Formula, Symmetry, Theory, Atomic volume [Å3/atom]
KCu2VS4, "Ama2, no. 40", r2SCAN, 22